monoclinic Ta2NbC3 (C2/m, no. 12), P_C defect (site 2 of 2), substituted fraction x = 1/15 / r²SCAN+SOC / DOS within ~0.4 eV of EF 0.329 states/eV per atom
monoclinic TaSn2S5Se (Cm, no. 8) / r²SCAN+rVV10 / DOS within ~0.2 eV of EF 0.204 states/eV per atom
orthorhombic IrSi, (1 0 0) slab, 11.1 Å thick film / DFT-PBEsol (remark: doubtful: it includes the strain energy of another functional's geometry) / E_surf 2.84 J m⁻²
Janus PtSSe (P3m1, no. 156), ultrathin sheet, 2 ML / DFT (LDA) (remark: doubtful) / VBM depth below vacuum 4.91 eV
hexagonal BAs (P6_3/mmc, no. 194), ultrathin sheet, 2 ML / DFT-r2SCAN / VBM depth below vacuum 5.19 eV
monoclinic As2SSeBr2 (P2_1/m, no. 11) / DFT (LDA) (remark: doubtful: it includes the strain energy of another functional's geometry) / formation enthalpy -0.48 eV per atom
monoclinic In3Al2P2As3 (Cm, no. 8) / SevenNet-l3i5 (machine-learned potential) / V/N 25.9 A^3/atom
SnPtTe4, thin (110)-oriented layer, roughly 11 Å in thickness, a {100} face of the cubic parent, outermost platinum substituted with hafnium / DFT-HSE06 / electron affinity (EA) 4.64 eV
Co3Se4, thin (001)-oriented layer, about 11 Å thick, with sulfur in place of the outermost selenium / HSEsol (remark: doubtful: this k-mesh is coarse for a metal) / E_vac − EF 5.50 eV
WSSe (R3m), sheet, 1 layer / DFT (LDA) / energy of cleavage 0.22 J m⁻²
trigonal AlBNP (P3m1, no. 156), neutral V_B defect, cell size N_atoms = 36 / DFT-r2SCAN / total spin magnetic moment of the cell 1.023 μ_B / largest atomic spin magnetic moment 0.081 μ_B
SrPb (Cmcm), (010) surface, 12.4 Å film / DFT-PBE / E_surf 0.31 J m⁻²
monoclinic Sn2Si4C5Ge (Pm, no. 6), neutral V_Si defect (site 4 of 4), cell size N_atoms = 24 / DFT-PBE / DOS within ~0.4 eV of EF 0.223 states/eV per atom
monoclinic IrPd2NiGe2 (P2_1/m, no. 11), (0 1 0) slab, 5.7 Å thick film / SevenNet-0 (machine-learned potential) / E_surf 1.32 J m⁻²
cubic Pt2CuZn (Fm-3m, no. 225), (1 1 0) slab, 6.4 Å thick film / DFT-PBEsol / DOS within ~0.2 eV of EF 0.520 states/eV per atom
tetragonal ordered Si2.5Ge0.5N4 (I-4, no. 82), In_Si defect (site 2 of 2), In doping level: 20% / DFT-PBEsol / theoretical widest gap in the density of states around EF 2.135 eV / theoretical E_gap (HOMO-LUMO) 0.000 eV